Q: What does DFT-PBEsol give for a sheet of ZrAsBr (under an in-plane biaxial strain of +1%) (remark: doubtful)?
A: The conduction band minimum below the vacuum level is 4.43 eV.